* Ge2O8PaSc [I-4m2]: DFT-HSE06 calculated bandgap 5.11 eV
* RbPbPO4 [P21/m]: DFT-r2SCAN electron effective mass mn* (density of states) 2.8 m₀, CB effective density of states at room temperature 1.2e+20 cm⁻³, ΔE to next CB 0.10 eV, effective mass of holes 3.4 m₀, effective hole mass for density of states calculations 6.6 m₀, effective density of states at the valence band edge at room temperature 4.3e+20 cm⁻³
* Nb5Pt [Cmmm]: DFT-r2SCAN Nb 4d PDOS per atom integrated over occupied states 4.2, occupied Nb 4d band center relative to the Fermi level -2.09 eV, Pt 5d PDOS per atom integrated over occupied states 8.7, occupied Pt 5d band center relative to the Fermi level -4.49 eV
* CrLiP2S6 [C2/c]: r2SCAN+rVV10 max. atomic-sphere spin moment ms 2.76 Bohr magnetons